First-principles data

* InGaZnO₄ (amorphous, quench rate = 270 K/ps), O atom (bonded to 2 In and 2 Ga; 3.14 Å from the defect) at interstitial H (charge -1; as a hydroxyl; nearest metals In at 2.6 Å, In at 2.7 Å, Ga at 2.8 Å, In at 2.8 Å and In at 3.0 Å): HSE06 on r²SCAN geometries (remark: such values missed their lab check; a learned potential made the glass; metals trap two of the electrons, and in HSE06 such forms are almost never as stable as charge +1; includes a lasting rearrangement of the glass) oxygen-17 quadrupolar coupling C_Q 2.12 MHz
* SiO₂(101) surface (α-cristobalite) bearing 4.9 OH/nm² as single silanols, reaction O-Hf(NEtMe)3* + O3 → O-Hf(NEtMe)2(NMeCHMe-OOOH)* (oxidant's insertion; following O-H* + Hf(NEtMe)4 → O-Hf(NEtMe)3* + HNEtMe; the grafted Hf is bonded to one O and one OH of the surface), cell cross-section 1.63 nm² parallel to the surface: transition-state theory on HSE06-D3(BJ)//r²SCAN+rVV10 (remark: not checked against measurements; a higher saddle may lie on the way; a spin crossing wasn't calculated; an electron probably moves on adsorption; its electronic state is in doubt; one determinant describes ozone poorly; the surface has already gained unpaired spins) log10 of the rate constant in s⁻¹ from the adsorbed state at 100 °C 8.0, log10 of the rate constant in s⁻¹ from the adsorbed state at 200 °C 9.1, log10 of the rate constant in s⁻¹ from the adsorbed state at 300 °C 9.8, log10 of the rate constant in s⁻¹ from the adsorbed state at 400 °C 10.4